{"formula": "monoclinic ScInAl2N4", "sg": "P2/m, #10", "case": "external pressure of 4 GPa", "xc": "r2SCAN", "a [Å]": 5.228, "unit-cell parameter b [Å]": 3.044, "c lattice constant [Å]": 5.305, "mass density [g/cc]": 5.618, "nearest-neighbor distance averaged over all atoms [Å]": 2.101, "minimum first-shell coordination distance d_min of Al [Å]": 2.057}